Computed values

Calculations on Ca2LaNi (Cmcm) with r2SCAN yield a density of electronic states at ε_F of 0.98 per eV per atom.